DFT results

At the r2SCAN meta-GGA level, the (110) surface of Zr4MnRh3 [P4/mmm] (4.6 Å film) shows a surface energy of 1.72 J/m2.
According to DFT-LDA, the (100) facet of Sc$_5$In$_2$Al [I4/mmm] (6.7 Å thick film) (remark: doubtful: it includes the strain energy of another functional's geometry) has a surface energy of 1.38 J/m2.
At the mBEEF level, the (100) surface of Tl5Br4I [C2/m] (13.5 Å film) (remark: doubtful: it includes the strain energy of another functional's geometry) shows a surface energy of 0.19 J/m2.
At the HSE06 hybrid DFT level, the (010) surface of CaBiO2Cl [P21/m] (6.1 Å film) shows a surface energy of 0.56 J/m2.
According to r2SCAN meta-GGA, the (110) facet of CaZn$_2$Al$_2$ [P4/nmm] (6.2 Å thick film) has a surface energy of 1.11 J/m2.
According to PET-OMat-S (machine-learned potential), the (0001) surface of Pd3Ni [P63/mmc] (8.8 Å film) has a surface energy of 1.33 J/m2.
According to HSE06 hybrid DFT, the (10$\bar{1}$0) facet of Sc$_4$Au$_3$Ge [R$\bar{3}$m] (6.8 Å thick film) (remark: doubtful: it includes the strain energy of another functional's geometry) has a surface energy of 1.27 J/m2.
At the r2SCAN+rVV10+SOC level, the (11-20) surface of Zn3S2Te [P3m1] (7.9 Å film) (remark: doubtful: it includes the strain energy of another functional's geometry) shows a surface energy of 0.43 J/m2.
According to PET-OMat-S (machine-learned potential), the (100) facet of TiTaMn [I4mm] (10.6 Å thick film) has a surface energy of 2.45 J/m2.
At the MACE-MPA-0 (machine-learned potential) level, the (100) surface of CoGa2 [I4/mmm] (4.0 Å film) shows a surface energy of 1.07 J/m2.
At the r2SCAN meta-GGA level, the (010) facet of Ca$_2$Mg$_3$Au$_2$Ga [Cm] (8.7 Å thick film) shows a surface energy of 0.93 J/m2.
According to HSE06 hybrid DFT, the (001) facet of TiMoSi [Pnma] (4.0 Å thick film) (remark: doubtful: it includes the strain energy of another functional's geometry) has a surface energy of 2.76 J/m2.
At the r2SCAN+D3(BJ)-ATM level, the (10$\bar{1}$0) facet of CaMgCu [P$\bar{6}$2m] (6.5 Å thick film) shows a surface energy of 0.97 J/m2.
At the DFT (PBEsol) level, the (11$\bar{2}$0) facet of MgZn$_2$O$_3$ [P$\bar{3}$m1] (4.5 Å thick film) shows a surface energy of 1.95 J/m2.
At the HSE06 hybrid DFT level, the (010) facet of MgCoAs [Pnma] (9.8 Å thick film) (remark: doubtful: it includes the strain energy of another functional's geometry) shows a surface energy of 1.19 J/m2.
At the r2SCAN+rVV10 level, the (001) facet of MnNi$_2$ [I4$_1$/amd] (10.8 Å thick film) shows a surface energy of 2.41 J/m2.
According to HSE12, the (10-10) surface of Ta2RuN3 [P-62m] (4.4 Å film) (remark: doubtful: it includes the strain energy of another functional's geometry) has a surface energy of 3.56 J/m2.
According to PBEsol+SOC, the (110) facet of TaMn$_2$Si [Fm$\bar{3}$m] (4.1 Å thick film) has a surface energy of 2.56 J/m2.
At the r2SCAN meta-GGA level, the (110) facet of Sc$_5$Pd$_4$Al [P4/mmm] (7.0 Å thick film) shows a surface energy of 1.32 J/m2.
According to PET-OMat-S (machine-learned potential), the (001) facet of YbNiGa [Pnma] (7.3 Å thick film) has a surface energy of 1.38 J/m2.
At the r2SCAN meta-GGA level, the (11$\bar{2}$0) facet of RuIr [P$\bar{6}$m2] (5.4 Å thick film) shows a surface energy of 3.45 J/m2.
At the MACE-MPA-0 (machine-learned potential) level, the (110) facet of InGeI$_3$ [Cmcm] (16.5 Å thick film) shows a surface energy of 0.07 J/m2.
At the HISS level, the (11$\bar{2}$0) facet of CuGePS [R3m] (5.6 Å thick film) (remark: doubtful: it includes the strain energy of another functional's geometry) shows a surface energy of 0.78 J/m2.
At the HISS level, the (110) facet of La$_2$H$_5$ [I4$_1$/amd] (3.9 Å thick film) (remark: doubtful: it includes the strain energy of another functional's geometry) shows a surface energy of 0.81 J/m2.
According to r2SCAN meta-GGA, the (010) surface of In3Ga2P2As3 [Cm] (8.2 Å film) has a surface energy of 0.63 J/m2.
At the PET-OMat-S (machine-learned potential) level, the (100) facet of BeHg$_3$S$_4$ [I$\bar{4}$2m] (11.2 Å thick film) shows a surface energy of 0.43 J/m2.
At the PET-OMat-S (machine-learned potential) level, the (001) facet of scheelite-type europium orthovanadate (8.5 Å thick film) shows a surface energy of 0.47 J/m2.
At the DFT (PBEsol) level, the (010) facet of Rh$_2$AgZn$_3$ [Cmmm] (6.3 Å thick film) shows a surface energy of 1.81 J/m2.
According to DFT-LDA, the (001) facet of NaCl-type neptunium nitride (4.8 Å thick film) has a surface energy of 1.69 J/m2.
At the r2SCAN meta-GGA level, the (100) facet of Hf$_2$Ga$_5$ [P4/mbm] (4.7 Å thick film) (remark: doubtful: it includes the strain energy of another functional's geometry) shows a surface energy of 1.61 J/m2.
According to HSE12, the (100) facet of YPd$_3$Au$_4$ [I4/mmm] (6.1 Å thick film) (remark: doubtful: it includes the strain energy of another functional's geometry) has a surface energy of 1.16 J/m2.
At the PBEsol+SOC level, the (10$\bar{1}$0) facet of D019 Fe$_3$Ga (4.4 Å thick film) shows a surface energy of 1.96 J/m2.